Computed values

α-aluminum oxide, nearest-neighbor Zn_Al–Zn_Al pair, charge -1, spin 1/2, about C1 symmetry, nucleus: O with 3 Al at 1.82 to 1.95 Å and 1 Zn at 2.15 Å, 2.78 Å from the atom with the most spin by HSE (remark: HSE06, which gave the structure, may spread the hole too far; the sign means little, as η is near 1) -> ¹⁷O NQCC 1.46 MHz, η_Q 0.93
reaction cyclo[C(CHCH)CHCHCHCH]* → CHCHCHCHCCHCH* on Ni/Si-terminated NiSi(010) (axes b < a < c) by rev-vdW-DF2 (remark: this method missed its lab check) -> energy barrier for the surface reaction from the adsorbed initial state 1.14 eV
In-Ga-Zn oxide (amorphous, 3:2:1 metal atomic ratio), Ga atom (bonded to 5 O; 3.26 Å from the defect) at an O vacancy with one H 6.8 Å away (charge +1; as H on metal; the missing O was bonded to 2 In, 1 Ga and 1 Zn; the metals nearest to the vacant site are Zn at 1.9 Å, In at 1.9 Å, Ga at 2.3 Å, In at 2.5 Å and In at 3.4 Å) by LAK on r2SCAN geometries (remark: such values missed their lab check; a learned potential made the glass; includes a lasting rearrangement of the glass) -> quadrupole interaction constant C_Q of the ⁷¹Ga nucleus 10.0 MHz
amorphous In-Ga oxide (In:Ga = 1:5), O atom (bonded to 3 Ga; 2.50 Å from the defect) at interstitial H (charge -1; as H on metal; nearest metals Ga at 1.6 Å, Ga at 2.3 Å, Ga at 2.4 Å, Ga at 2.9 Å and In at 3.2 Å) by r²SCAN (remark: not checked against measurements; a learned potential made the glass; usually not the lowest form at this charge; without the cell's charged background, about 0.2 eV higher per unit of positive charge; with the core hole its sign may differ) -> O 1s XPS binding energy shift (initial-state approximation) referenced to the mean of all O sites in the defect-free film -0.12 eV, defect-induced initial-state shift in the O 1s binding energy of the same atom 0.09 eV
solid C4ClF10Sb (SMILES FC(F)(F)[C](F)(F)[Sb]([Cl])[C](F)(F)C(F)(F)F), molecular crystal, space group P21/c, 4 formula units per primitive cell by rev-vdW-DF2 (remark: the crystal's bond lengths may be wrong, to judge by measurements) -> mass density 2.750 g/cm³, unique-axis lattice constant 10.640 Å, lowest zone-centre optical phonon wavenumber 16 cm-1
gas-phase ligand exchange Cu(iPr-amd) + SiCl4 → CuCl + SiCl3N(C(CH3)(NCH(CH3)2))(CH(CH3)2), iPr-amd: N,N'-diisopropylacetamidinate by ωB97M-V//ωB97X-D3(BJ) (remark: not checked against measurements) -> activation enthalpy ΔH‡ at 298 K for the singlet pathway from isolated reactants -5.1 kJ/mol
gas-phase abstraction Rh(EtCp)(chd) + OH → Rh(cyclo[CH2CHCHCHCHCH])(EtCp) + H2O, chd: 1,3-cyclohexadiene by transition-state theory with Eckart tunneling on PW6B95-D3(BJ)//ωB97X-D3(BJ) (remark: not checked against measurements; in ωB97M-V at 300 °C it's limited by collisions, so only an upper bound; part of the path wasn't followed, so the barrier may be higher; overstated, as the saddle lies below the reactants) -> log10(k_∞/cm³ molecule⁻¹ s⁻¹) at 100 °C -9.3, log10(k_∞/cm³ molecule⁻¹ s⁻¹) at 200 °C -9.2, log10(k_∞/cm³ molecule⁻¹ s⁻¹) at 300 °C -9.2, log10(k_∞/cm³ molecule⁻¹ s⁻¹) at 400 °C -9.2
iridium (Ir) (Fm-3m), (111) cleavage through a layer of interstitial C, 3.91 C per nm² or 1 per 4 primitive cells of the plane, neutral cell, cut between atomic planes 2.22 Å apart, with C in the crystal before cleaving by r²SCAN -> q_Bader(C) -0.65 e, closest C-Ir contact 2.039 Å, out-of-plane expansion at the sheet 0.23 Å
Si(001)-2×1 surface terminated by a top layer of Ge, otherwise free of adsorbates, reaction SnH2* → SnH* + H* (decomposition of an adsorbed fragment; the group's H moves to a surface Ge atom that is bonded to its site) bridging neighbouring atoms of two dimers in one row (Ge and Ge), 2.36 nm² cell by HSE06-D3(BJ)//r2SCAN+rVV10 (remark: its k-points omit Γ, so the gap may be too wide; the reference surface relaxed to a lower form) -> theoretical thin-slab band gap including surface states before the reaction 1.14 eV, energy of the slab's highest occupied state with respect to vacuum prior to reaction -5.30 eV, vacuum-aligned lowest empty level of the slab before the surface reaction -4.16 eV, theoretical thin-slab band gap with surface states for the activated complex 1.24 eV, theoretical HOMO–LUMO gap of the thin slab with adsorbed reaction products (including surface states) 1.09 eV
the reaction Pt(CH2CHCH2)2* + O* → Pt(CH2CHCH2)(CH2CHCH)* + OH* on Pt(111) by rev-vdW-DF2 (remark: this method puts whole depositions too far uphill) -> reaction energy E_rxn, non-interacting separate adsorbates 0.01 eV
α-cristobalite SiO2(101) at a hydroxyl coverage of 4.9 nm⁻² (one OH per silanol Si), reaction O-Si(OH)(OEt)2* + H2O → O-Si(OH)2(OEt)* + EtOH (co-reactant's ligand exchange; following O-H* + Si(OEt)4 → O-Si(OEt)3* + EtOH and then O-Si(OEt)3* + H2O → O-Si(OH)(OEt)2* + EtOH; the grafted Si is bonded to one O of the surface), 1.63 nm² cell by RPBE//r2SCAN+rVV10 (remark: not checked against measurements) -> adsorption energy prior to reaction (negative values indicate binding) -0.29 eV, energy of reaction ΔE_r (reactants and products both separated) -0.07 eV, ΔE_rxn (separated reactants → separated products, best site found) -0.12 eV, net energy change for adsorption plus surface reaction, starting from separated reactants and excluding product desorption -0.36 eV, energy required to desorb the gaseous product 0.29 eV
the product complex of the gas-phase ligand exchange Hf(N(CH3)2)4 + Al(CH3)2Cl → Hf(N(CH3)2)3Cl + Al(N(CH3)2)(CH3)2, singlet by ωB97X-D3(BJ) -> d(Al–N) for the bond formed by the reaction 1.94 Å, aluminum-nitrogen bond order from Mayer analysis for the bond that the reaction forms 0.59
2×1 Si(001) surface (clean except at the reaction site), band of the wag of SiH2 bonded to two Si (one mode per cell) at the reacting site before the step SiH2* → Si* + H2(g) (bridging the two atoms of one dimer (Si and Si)), 2.4 nm² cell by r2SCAN+rVV10 (remark: not checked against measurements) -> integrated IR absorption intensity per cell, polarised along the surface normal 0.0 km/mol
Na2Si2O5 (amorphous), reaction Si-O + HF → Si-F + H-O of one molecule with one Si-O bond, at one 1.61 Å bond picked as typical, with the attacked Si bonded to 4 O, and the leaving O to 2 Si at an angle of 162° to the bond by PBE0-D3(BJ) on r2SCAN+rVV10 geometries (remark: barely checked against measurements; a learned potential made the glass; other bonds change too; probably about 0.2 eV too low, to judge by coupled cluster on molecules; the search is unsure in glasses with a metal; leaves out any barrier to the bond's final parting; a higher saddle may lie on the way) -> TS energy (relative to the isolated molecule and bare glass) 0.95 eV
monoclinic-phase HfO2(010) between two W(110) electrodes, N on O's site (1.5 Å outside the electrode's outer plane; nearest its centre are N at 0.0 Å, W at 2.1 Å and Hf at 2.1 Å) in a stack by PBEsol on r2SCAN geometries (remark: atoms' shifts narrowly missed their lab check; one small model of the interface; atoms move off their sites) -> defect-induced initial-state ΔE_B(W 4f) for one atom at a distance of 2.1 Å from the defect center 0.05 eV, defect-induced initial-state ΔE_B(Hf 4f) for one atom at a distance of 2.1 Å from the defect center -0.37 eV, defect-induced initial-state W 4f binding-energy shift averaged over 2 atoms 2.2 Å from the defect center 0.15 eV, defect-induced initial-state ΔE_B(Hf 4f) for one atom at a distance of 2.4 Å from the defect center 0.10 eV, defect-induced initial-state ΔE_B(O 1s) for one atom at a distance of 2.6 Å from the defect center -0.15 eV, defect-induced initial-state ΔE_B(W 4f) for one atom at a distance of 3.4 Å from the defect center -0.03 eV
amorphous In-Zn oxide (In:Zn = 1:5), Zn atom (bonded to 4 O; 2.42 Å from the defect) at interstitial H (charge -1; as a hydroxyl; nearest metals Zn at 2.2 Å, Zn at 2.3 Å, Zn at 2.4 Å, Zn at 2.4 Å and Zn at 2.5 Å) by r²SCAN (remark: not checked against measurements; a learned potential made the glass; metals trap two of the electrons, and in HSE06 such forms are almost never as stable as charge +1; includes a lasting rearrangement of the glass; without the cell's charged background, about 0.2 eV higher per unit of positive charge; with the core hole its sign may differ) -> Zn 1s XPS binding energy shift (initial-state approximation) referenced to the mean of all Zn sites in the defect-free film 0.16 eV, defect-induced initial-state shift in the Zn 1s binding energy of the same atom 0.04 eV
fully NH-covered TiN(111), with NH on the N sites that continue the bulk lattice, surface N atom (bonded to 3 Ti, and to Zr of the adsorbate; level with the adsorbate-free surface's top heavy atom) beside the adsorbed product of the step N-H* + Zr(NMe2)4 → N-Zr(NMe2)3* + HNMe2, coverage 1.08 per nm² by RPBE ΔSCF on r2SCAN+rVV10 geometries (remark: its lab check passed, but had no case like this; an idealized termination; the product may have lower forms) -> binding energy of the N 1s photoemission line (zero at the Fermi level, calibrated using one measured line) 395.89 eV, N 1s chemical shift referenced to the substrate's own N 1s line -1.33 eV
baddeleyite-type hafnia, nearest-neighbor In_Hf–Ti_Hf pair, in its lowest form at each charge by DD-r2SCAN (remark: the pair may not be bound; not checked against measurements) -> (-/2-) CTL above the VBM 4.43 eV, pressure coefficient of ε(-1/-2) − E_V 29 meV/GPa, pressure coefficient of the energy separation from the (-1/-2) level up to the CBM -21 meV/GPa
clean (100) surface of NiO, etch step PF3(g) → F (on 1 Ni) + PF2 (on 1 O), which forms POF2, where the POF2 is held as an anion (PF3 breaking its P-F bond), 1.38 nm² cell by ωB97M-V//r2SCAN+rVV10 (remark: not checked against measurements; no Hubbard U) -> reaction energy from the separated reactants to the product 0.15 eV
(CH3)3CNH2 on CO/Ru(0001) at a precoverage of 7.9 CO/nm², 1.02 nm² cell by rev-vdW-DF2 (remark: this method missed its lab check on clean surfaces) -> ΔE_ads (negative for stable adsorption) -2.01 eV, change in adsorbate binding energy from the clean surface (positive = weakened, negative = strengthened) -0.57 eV
zirconium diboride (ZrB2) (P6/mmm), interstitial Ti diffusion by PBEsol on r2SCAN geometries (remark: not checked against measurements; may not be converged with the cell's size; a lower path may be missing) -> solution energy at the highest saddle point, relative to bulk Ti 11.72 eV
monoclinic zirconium dioxide (P21/c), nearest-neighbor Mg_Zr–Si_Zr pair, charge -1, spin 1/2, about C1 symmetry, nucleus: Si with 4 O at 1.60 to 1.68 Å, part of the defect, 3.28 Å from the atom with the most spin by r2SCAN on HSE06 geometries (remark: this charge is never the stable one; the isotropic part lacks core polarization) -> A_iso(²⁹Si) 1.93 MHz, axial component b of the ²⁹Si hyperfine tensor (A∥ = a + 2b) -0.45 MHz
the gas-phase insertion IrH(CO)4 + SiF2 → Ir(SiHF2)(CO)4 by r2SCAN-D4//ωB97X-D3(BJ) (remark: the same calculation in ωB97M-V missed its lab check on transition metals' reaction enthalpies) -> H(products) − H(reactants) at 298 K -193.4 kJ/mol
bare diamond(100), with symmetric dimers (2×1), surface C atom (bonded to 3 C, and to C of the adsorbate; 0.1 Å above the adsorbate-free surface's top heavy atom; one of 4 alike) beside intact adsorbed pyridine, coverage 0.99 per nm² by r2SCAN on r2SCAN+rVV10 geometries -> atoms-in-molecules (AIM) charge on C in the ground state -0.03 e, Bader charge of C with the core hole (hole charge included) -0.94 e, spread of initial-state C 1s binding-energy shifts over like sites (maximum minus minimum) 0.31 eV